{"compound": "ordered LaSb0.75As0.25", "space_group": "Pm-3m, #221", "method": "PBEsol", "density [g/cm³]": 6.391, "mean distance to the nearest neighbour [Å]": 3.186, "lattice constant a [Å]": 6.372, "mean distance from Sb to its 6 nearest neighbours [Å]": 3.186, "mean distance from As to its 6 nearest neighbours [Å]": 3.186}
{"compound": "ZrOsGa", "space_group": "P-62m", "method": "r2SCAN", "density [g/cm³]": 11.81, "mean distance to the nearest neighbour [Å]": 2.621, "lattice constant a [Å]": 7.077, "lattice constant c [Å]": 3.415, "mean distance from the Ga site to its 9 nearest neighbours [Å]": 2.687}
{"compound": "ordered Mg0.25Hg0.25Zn0.5O", "space_group": "P3m1, #156", "method": "r2SCAN", "density [g/cm³]": 6.692, "mean distance to the nearest neighbour [Å]": 1.990, "lattice constant a [Å]": 3.290, "lattice constant c [Å]": 11.11, "mean distance from the O site to its 4 nearest neighbours [Å]": 2.048}
{"compound": "Cu2CdSiSeTe3", "space_group": "Cm, #8", "method": "r2SCAN", "density [g/cm³]": 5.706, "mean distance to the nearest neighbour [Å]": 2.484, "lattice constant a [Å]": 8.536, "lattice constant b [Å]": 8.568, "lattice constant c [Å]": 7.158, "β of the conventional cell [°]": 125.8}
{"compound": "In5Ga2P7", "space_group": "I-4m2, #119", "method": "r2SCAN", "density [g/cm³]": 4.577, "mean distance to the nearest neighbour [Å]": 2.483, "lattice constant a [Å]": 4.077, "lattice constant c [Å]": 40.62, "mean distance from the P site to its 4 nearest neighbours [Å]": 2.503}
{"compound": "ZrMoSiGe", "space_group": "Pmm2, #25", "method": "PBEsol", "density [g/cm³]": 7.189, "mean distance to the nearest neighbour [Å]": 2.629, "lattice constant a [Å]": 3.066, "lattice constant b [Å]": 8.158, "lattice constant c [Å]": 5.318, "mean distance from the Zr site to its 12 nearest neighbours [Å]": 2.949}
{"compound": "Sc3CoNiPt", "space_group": "I4/mmm, #139", "method": "PBEsol", "density [g/cm³]": 7.846, "mean distance to the nearest neighbour [Å]": 2.720, "lattice constant a [Å]": 4.467, "lattice constant c [Å]": 18.98, "mean distance from Ni to its 8 nearest neighbours [Å]": 2.758, "mean distance from Pt to its 8 nearest neighbours [Å]": 2.758}
{"compound": "Ti3SiN2", "space_group": "P63/mmc, #194", "method": "r2SCAN", "density [g/cm³]": 4.890, "mean distance to the nearest neighbour [Å]": 2.188, "lattice constant a [Å]": 2.971, "lattice constant c [Å]": 17.75, "mean distance from the Si site to its 12 nearest neighbours [Å]": 2.807}
{"compound": "LaNbSe4", "space_group": "P2/c, #13", "method": "r2SCAN", "density [g/cm³]": 5.614, "mean distance to the nearest neighbour [Å]": 2.608, "lattice constant a [Å]": 6.744, "lattice constant b [Å]": 7.074, "lattice constant c [Å]": 7.005, "β of the conventional cell [°]": 104.2}
{"compound": "AgCuSn2", "space_group": "P4/mmm, #123", "method": "r2SCAN", "density [g/cm³]": 8.447, "mean distance to the nearest neighbour [Å]": 2.942, "lattice constant a [Å]": 3.134, "lattice constant c [Å]": 8.184, "mean distance from the Cu site to its 12 nearest neighbours [Å]": 2.963}
{"compound": "ordered Ga0.5In0.5As0.5Sb0.5", "space_group": "Pmm2, #25", "method": "r2SCAN", "density [g/cm³]": 5.516, "mean distance to the nearest neighbour [Å]": 2.591, "lattice constant a [Å]": 4.299, "lattice constant b [Å]": 4.338, "lattice constant c [Å]": 6.154, "mean distance from the In site to its 4 nearest neighbours [Å]": 2.721}
{"compound": "Mg4BeCdTe6", "space_group": "Cm", "method": "r2SCAN", "density [g/cm³]": 4.266, "mean distance to the nearest neighbour [Å]": 2.658, "lattice constant a [Å]": 7.762, "lattice constant b [Å]": 13.46, "lattice constant c [Å]": 7.336, "β of the conventional cell [°]": 90.06}
{"compound": "Zr2Ag3", "space_group": "P4/nmm, #129", "method": "r2SCAN", "density [g/cm³]": 8.700, "mean distance to the nearest neighbour [Å]": 2.897, "lattice constant a [Å]": 3.515, "lattice constant c [Å]": 15.64, "mean distance from the Ag site to its first shell of neighbours [Å]": 3.017}
{"compound": "V2GaN", "space_group": "R-3m", "method": "r2SCAN", "density [g/cm³]": 6.568, "mean distance to the nearest neighbour [Å]": 2.168, "lattice constant a [Å]": 2.910, "lattice constant c [Å]": 19.20, "mean distance from the V site to its 3 nearest neighbours [Å]": 1.982}
{"compound": "cubic dicalcium stannide", "space_group": "Fm-3m, #225", "method": "r2SCAN", "density [g/cm³]": 3.066, "mean distance to the nearest neighbour [Å]": 3.271, "lattice constant a [Å]": 7.553, "mean distance from the Sn site to its 8 nearest neighbours [Å]": 3.271, "experiment": "Ca2Sn (Pnma): density = 3.47 g/cm³ (single crystal, 273 K)"}
{"compound": "TiWGeSi3", "space_group": "C2, #5", "method": "r2SCAN", "density [g/cm³]": 7.608, "mean distance to the nearest neighbour [Å]": 2.514, "lattice constant a [Å]": 4.718, "lattice constant b [Å]": 8.424, "lattice constant c [Å]": 4.870, "β of the conventional cell [°]": 118.8}
{"compound": "TiZr2Se3S3", "space_group": "P1, #1", "method": "r2SCAN+D3(BJ)", "density [g/cm³]": 4.509, "mean distance to the nearest neighbour [Å]": 2.512, "lattice constant a [Å]": 6.000, "lattice constant b [Å]": 6.309, "lattice constant c [Å]": 6.318, "mean distance from the Ti site to its 6 nearest neighbours [Å]": 2.512}
{"compound": "CaZnSe2", "space_group": "R-3m, #166", "method": "r2SCAN", "density [g/cm³]": 4.903, "mean distance to the nearest neighbour [Å]": 2.766, "lattice constant a [Å]": 3.985, "lattice constant c [Å]": 19.46, "mean distance from the Ca site to its 6 nearest neighbours [Å]": 2.925}
{"compound": "Nb4Mo", "space_group": "I4/m, #87", "method": "r2SCAN", "density [g/cm³]": 8.885, "mean distance to the nearest neighbour [Å]": 2.787, "lattice constant a [Å]": 7.339, "lattice constant c [Å]": 3.245, "mean distance from the Nb site to its 14 nearest neighbours [Å]": 3.023}
{"compound": "EuLa2O4I", "space_group": "P4/mmm, #123", "method": "PBEsol", "density [g/cm³]": 6.579, "mean distance to the nearest neighbour [Å]": 2.473, "lattice constant a [Å]": 4.051, "lattice constant c [Å]": 9.545, "mean distance from the La site to its 4 nearest neighbours [Å]": 2.270}
{"compound": "MgHf2C", "space_group": "P63/mmc", "method": "r2SCAN", "density [g/cm³]": 8.963, "mean distance to the nearest neighbour [Å]": 2.515, "lattice constant a [Å]": 3.279, "lattice constant c [Å]": 15.65, "mean distance from the Hf site to its 3 nearest neighbours [Å]": 2.261}
{"compound": "ordered Cs0.5Rb2.5CO3F", "space_group": "Pm, #6", "method": "r2SCAN", "density [g/cm³]": 3.888, "mean distance to the nearest neighbour [Å]": 2.011, "lattice constant a [Å]": 7.618, "lattice constant b [Å]": 6.014, "lattice constant c [Å]": 7.653, "β of the conventional cell [°]": 119.0}
{"compound": "TlZnInI2Br4", "space_group": "C2, #5", "method": "r2SCAN", "density [g/cm³]": 4.972, "mean distance to the nearest neighbour [Å]": 2.762, "lattice constant a [Å]": 7.124, "lattice constant b [Å]": 12.05, "lattice constant c [Å]": 7.469, "β of the conventional cell [°]": 93.67}
{"compound": "LaZr5Al4", "space_group": "P4/mmm, #123", "method": "PBEsol", "density [g/cm³]": 5.777, "mean distance to the nearest neighbour [Å]": 2.960, "lattice constant a [Å]": 3.052, "lattice constant c [Å]": 21.69, "mean distance from the Zr site to its first shell of neighbours [Å]": 2.956}
{"compound": "Li2CdCl2Br2", "space_group": "Cmmm, #65", "method": "r2SCAN", "density [g/cm³]": 3.719, "mean distance to the nearest neighbour [Å]": 2.690, "lattice constant a [Å]": 7.491, "lattice constant b [Å]": 11.14, "lattice constant c [Å]": 3.819, "mean distance from the Cd site to its 6 nearest neighbours [Å]": 2.711}
{"compound": "Ba2ScHfO6", "space_group": "Fm-3m, #225", "method": "r2SCAN", "density [g/cm³]": 6.759, "mean distance to the nearest neighbour [Å]": 2.251, "lattice constant a [Å]": 8.358, "mean distance from the Hf site to its 6 nearest neighbours [Å]": 2.070}
{"compound": "PbSn", "space_group": "R-3m, #166", "method": "r2SCAN", "density [g/cm³]": 6.990, "mean distance to the nearest neighbour [Å]": 2.907, "lattice constant a [Å]": 4.785, "lattice constant c [Å]": 46.86, "mean distance from the Pb site to its 4 nearest neighbours [Å]": 2.940}
{"compound": "TiV3Ru4", "space_group": "P4/mmm, #123", "method": "PBEsol", "density [g/cm³]": 9.406, "mean distance to the nearest neighbour [Å]": 2.587, "lattice constant a [Å]": 4.225, "lattice constant c [Å]": 5.983, "mean distance from the Ti site to its 8 nearest neighbours [Å]": 2.591}
{"compound": "Heusler AuAgZn2", "method": "r2SCAN", "density [g/cm³]": 11.67, "mean distance to the nearest neighbour [Å]": 2.720, "lattice constant a [Å]": 6.283, "mean distance from the Au site to its 8 nearest neighbours [Å]": 2.720, "experiment": "a = 6.294 Å (L2_1 Cu2MnAl type, slow cooled to room temperature)"}
{"compound": "In3NSb2", "space_group": "P3m1, #156", "method": "r2SCAN", "density [g/cm³]": 5.932, "mean distance to the nearest neighbour [Å]": 2.506, "lattice constant a [Å]": 4.253, "lattice constant c [Å]": 10.76, "mean distance from the N site to its 4 nearest neighbours [Å]": 2.409}
{"compound": "La2TiTe", "space_group": "R-3m, #166", "method": "PBEsol", "remark": "not the ground state", "density [g/cm³]": 6.115, "mean distance to the nearest neighbour [Å]": 3.193, "lattice constant a [Å]": 4.017, "lattice constant c [Å]": 26.43, "mean distance from the Ti site to its 6 nearest neighbours [Å]": 3.209}
{"compound": "Y3CuSi2Al3", "space_group": "P-62m, #189", "method": "r2SCAN", "density [g/cm³]": 4.498, "mean distance to the nearest neighbour [Å]": 2.712, "lattice constant a [Å]": 6.923, "lattice constant c [Å]": 4.157, "mean distance from the Si site to its 9 nearest neighbours [Å]": 2.875}